Formula; Space group; System; Functional; Remark; Result
alpha-P3N5; C2/c; C substituting for N (site 2 of 3), 1 in 20; PBEsol; -; "cell spin magnetic moment 1 Bohr magnetons; maximum atom-resolved spin moment 0.356 Bohr magnetons"
NbCo₆Al₅; Cmmm; (010) facet, 6.1-Å-thick slab; r2SCAN; -; "D(E) averaged from about 0.2 eV below to about 0.2 eV above EF 0.352 states/eV per atom; spin polarization ratio near the Fermi energy 2.93 %"
Sc₄BBr₃Cl₂; C2/m; (010) facet, 5.4-Å-thick slab; r2SCAN+SOC; -; work function Φ 2.69 eV
La₃PSe₂; P3̄m1; point defect V_Se×, 24-atom supercell, referenced to the pure elements; PET-OMat-S (machine-learned potential); -; defect formation enthalpy ΔHf 4.54 eV
TaRuO₄; I4₁md; (110) facet, 4.8-Å-thick slab; r2SCAN; -; surface formation energy 1.58 J m-2
SrRuGe₃; I4mm; (100) facet, 13.3-Å-thick slab; r2SCAN+SOC; -; D(E) averaged from about 0.2 eV below to about 0.2 eV above EF 0.538 states/eV per atom
Co3PtNi3; P63/m; (0001) surface, 10.2 Å film; HSEsol; -; theoretical band-gap energy 0.00 eV
NiAu₂; -; film, in (001) orientation,, ca. 13 Å thick, outermost gold exchanged for copper; LDA; -; magnetic moment 0.07 μB per atom
WPd₃; Fmmm; -; HSE06; -; D(E) averaged from about 0.4 eV below to about 0.4 eV above EF 0.439 states/eV per atom
MgLa₂CBi; P4/mmm; point defect C_Bi×, supercell of 40 atoms; AM05; doubtful; D(E) averaged from about 0.4 eV below to about 0.4 eV above EF 0.441 states/eV per atom
KSr₂RuO₅; Immm; (010) facet, 12.2-Å-thick slab; PBEsol; not the ground state; magnetic moment 0.25 μB per atom
Sc₂Pd₂Sn; P4/mbm; point defect Sb_Sn, 1 out of 6; optPBE-vdW; doubtful: it includes the strain energy of another functional's geometry; energy of substitution -0.11 eV
K₂VCl₃F; Immm; (010) facet, 7.3-Å-thick slab; r2SCAN; not the ground state; VBM depth below vacuum 2.98 eV
LaCuAlSi2; I-4m2; neutral La-on-Al antisite, 25-atom cell; SG4; -; D(E) averaged from about 0.4 eV below to about 0.4 eV above EF 0.409 states/eV per atom
ZnAl₂O₄ spinel; -; point defect Sn_Zn, 1 out of 8; mTASK; -; "theoretical largest gap near EF 3.227 eV; theoretical gap between the highest occupied and lowest unoccupied levels 3.015 eV"
CuCoNiS₄; Imma; point defect V_Cu×, 28-atom supercell, referenced to the pure elements; HSE06; doubtful: it includes the strain energy of another functional's geometry; defect formation enthalpy ΔHf 1.51 eV